Calculated properties

Calculations on AgInSe2 (R-3m) with HSE06 yield a calculated max. energy gap near E$_F$ of 0.314 eV and a calculated occupied-unoccupied gap of 0.314 eV. When AgInSe2 (chalcopyrite, I-42d) is measured, the band gap is 1.24 eV (300 K).

With r2SCAN, we obtain for K2H6CoP2O8 (C2/m) a lattice constant a of 12.58 Å, a length of lattice vector b of 5.304 Å and a lattice constant c of 7.320 Å.

Calculations on the point defect Pt$_{\mathrm{Cu}}$ in tetragonal TiCoCu (P4/nmm) (1 in 8) with r2SCAN yield a D(E) averaged from about 0.4 eV below to about 0.4 eV above E$_F$ of 0.491 states/eV per atom, a spin polarization around the Fermi energy of -19.44 %, a total magnetization of the cell of 7.233 μB and a maximum local spin moment of 1.578 μB.

Calculations on a (110)-oriented surface of tetragonal TiNbRu$_2$ (P4/mmm) (8.6 Å film) with HSE06 (remark: doubtful: it includes the strain energy of another functional's geometry) yield a γ$_{surf}$ of 2.49 J/m2.